DFT results

DFT-HSE06 predicts that V_O filled by one H in amorphous InGaZnO₄ (cooling rate = 270 K/ps) (mean over 4 sites in a 2 In + 1 Ga environment) (remark: a learned potential made the glass; not checked against measurements) has a ΔE_r per H, empty vacancy (charge +2) + H₂(g) → filled vacancy (charge +1), Fermi level at the conduction-band minimum, negative = exothermic of -0.84 eV.
DFT-r2SCAN predicts that an O vacancy holding two H in amorphous In-Ga oxide (In:Ga = 1:1) (mean over sites) (remark: a learned potential made the glass; not checked against measurements) has a ΔE_r per H, empty vacancy (charge 0) + H₂(g) → filled vacancy (charge 0), Fermi level at the conduction-band minimum, negative = exothermic of 0.07 eV and a ΔE_r per H, empty vacancy (charge +2) + H₂(g) → filled vacancy (charge 0), Fermi level at the conduction-band minimum, negative = exothermic of 0.20 eV.
HISS gives a doubly H-occupied O vacancy in amorphous indium gallium zinc oxide (In:Ga:Zn = 1:3:6) (per-site values, averaged) (remark: a learned potential made the glass; not checked against measurements) a ΔE_r per H, empty vacancy (charge 0) + H₂(g) → filled vacancy (charge 0), Fermi level at the conduction-band minimum, negative = exothermic of -0.09 eV and a ΔE_r per H, empty vacancy (charge +2) + H₂(g) → filled vacancy (charge 0), Fermi level at the conduction-band minimum, negative = exothermic of -0.59 eV.